First-principles data

crystal; case; functional; remark; result
amorphous HfO₂ surface with an OH density of 6.7 nm⁻²; "Hf(NO3)4 adsorbed on a full inhibitor layer of bis(dimethylamino)dimethylsilane (bound by SiMe2(NMe2)2 + H* → SiC4H12N* + C2H7N; 1.7 per nm²), 1.19 nm² supercell"; r2SCAN+rVV10; "not checked against measurements; one patch of a glass that a learned potential made"; E_ads of the molecule (negative = bound) -0.64 eV
bare Ru(0001); "reaction Ru(EtCp)2 → C14H17Ru* + H* (by C-H scission; Ru(EtCp)2 = bis(ethylcyclopentadienyl)ruthenium) at a full inhibitor layer of phenol (bound by phenol → C6H5O* + ½ H2; 2.5 per nm²), less one molecule per cell,, 1.57 nm² cell"; optB88-vdW//r2SCAN+rVV10; "not checked against measurements; an unconfirmed saddle"; "energy of the transition state with respect to the separated reactants -0.17 eV; activation barrier relative to the adsorbed state 0.97 eV; transition-state destabilization by the inhibitor (positive if raised), inhibited minus uninhibited surface at their respective best sites 1.50 eV"
dried non-crystalline SiO₂ featuring exposed, strained Si sites and free OH groups at an areal density of 1.4 nm⁻²; "reaction O-H* + Ru(tmm)(CO)3 → O-Ru(CO)3(tmm·H)* (Ru(tmm)(CO)3 = tricarbonyl(trimethylenemethane)ruthenium) at a full inhibitor layer of butanethiol (bound by BuSH → C4H9S* + H*; 0.7 per nm²), 1.45 nm² supercell"; r2SCAN+rVV10; "not checked against measurements; from a constrained structure, not a true saddle; one patch of a glass that a learned potential made; the slab has a lower form; the true top may be higher"; "energy of the transition state with respect to the separated reactants 0.45 eV; transition-state destabilization by the inhibitor (positive if raised), inhibited minus uninhibited surface at their respective best sites 0.23 eV"
TiN(111), with a full layer of O in the places of the next N, and H on one O in three; dicarbonyl(cyclopentadienyl)cobalt adsorbed, 0.93 nm² cell, gas at 10 Pa; transition-state theory on optB88-vdW//r2SCAN+rVV10; not checked against measurements; log10 θ_mol,eq (fractional, non-reactive) at 250 °C -4.6
bare W(110) slab; "reaction [C4H9S]* + MoO2(acac)2 → acac* + [C4H9S]MoO2(acac) (MoO2(acac)2 = bis(acetylacetonato)dioxomolybdenum) at a full inhibitor layer of butanethiol (bound by BuSH → C4H9S* + ½ H2; 6.1 per nm²), 1.48 nm² supercell"; optB88-vdW//r2SCAN+rVV10; "not checked against measurements; from a constrained structure, not a true saddle; its electronic state is in doubt"; "energy of the transition state with respect to the separated reactants 7.72 eV; activation barrier relative to the adsorbed state 8.61 eV"